DFT results

Within r²SCAN+rVV10, the reaction Si-C + NH3 → Si-NH2 + H-C of one molecule with one Si-C bond in organosilicate glass (SiCOH) with 25% of its bridges as Si-CH2-Si (Si32C16O48H32 model) (pre-reactive complex, one typical scissile bond (1.87 Å), attack at Si bearing 2 O and 2 C, leaving-group C attached to 2 H and 2 Si at 108°, 108° and 120° to the scissile bond) (remark: the glass is a bond-switching model) is found to have a Si–C distance for the scissile bond (attacked to departing atom) of 1.87 angstrom, a distance of the molecule's nitrogen atom from the attacked silicon atom of 4.33 angstrom, a d(N_molecule–H_transferred) of 1.02 angstrom and a distance of the transferred hydrogen atom from the leaving carbon atom of 5.01 angstrom. The reaction Si-C + H2 → Si-H + H-C of one molecule with one Si-C bond in silicon oxycarbide (amorphous, 9 at% C, 0 at% H, model formula Si42C10O64) (at one 1.92 Å bond picked as typical, with the attacked Si bonded to 2 O and 2 C, and the leaving C to 4 Si at angles of 100°, 110° and 113° to the bond, in the product) was studied in r²SCAN+rVV10 (remark: the glass is a bond-switching model), where its Si–C distance for the scissile bond (attacked to departing atom) equals 3.34 angstrom, its interatomic distance from the attacked Si center to the attacking H of the reacting molecule equals 1.42 angstrom, its d(H_attacking–H_transferred) equals 3.14 angstrom and its distance of the transferred hydrogen atom from the leaving carbon atom equals 1.11 angstrom. The reaction Si-C + NH3 → Si-NH2 + H-C of one molecule with one Si-C bond in amorphous SiBCN with 8 at.% H (Si28B24N54C8H10 model) (pre-reactive complex, one typical scissile bond (1.82 Å), attack at Si bearing 3 N and 1 C, leaving-group C attached to 2 B and 2 Si at 104°, 111° and 119° to the scissile bond) was studied in r²SCAN+rVV10 (remark: the glass is a bond-switching model; other bonds change too), where its Si–C distance for the scissile bond (attacked to departing atom) equals 1.96 angstrom, its distance of the molecule's nitrogen atom from the attacked silicon atom equals 1.75 angstrom, its d(N_molecule–H_transferred) equals 1.01 angstrom and its distance of the transferred hydrogen atom from the leaving carbon atom equals 3.25 angstrom. Within r²SCAN+rVV10, the reaction Si-CH3 + NH3 → Si-NH2 + CH4 of one molecule with one Si-CH3 bond in p-OSG (SiCOH) with 2 CH3 per 3 Si (cell composition Si27C18O45H54) (pre-reactive complex, one typical scissile bond (1.84 Å), attack at Si bearing 3 O and 1 C, leaving-group C attached to 3 H and 1 Si at 111°, 111° and 112° to the scissile bond) (remark: the glass is a bond-switching model) is found to have a Si–C distance for the scissile bond (attacked to departing atom) of 1.84 angstrom, a distance of the molecule's nitrogen atom from the attacked silicon atom of 4.79 angstrom, a d(N_molecule–H_transferred) of 1.02 angstrom and a distance of the transferred hydrogen atom from the leaving carbon atom of 3.98 angstrom.